First-principles data

[PET-MAD-S 1.6 (machine-learned potential)] SnSeO (space group P3₁): bulk modulus B0 = 23 GPa
[DFT (PBEsol)] CaIrPd (space group Imma): density of states N(E) averaged over approximately EF ± 0.2 eV = 0.574 states/eV per atom